Calculated properties

With WC, we obtain for NiCu2 [C2/m, No. 12] (under 16 GPa) a calculated band gap of 0.0 eV.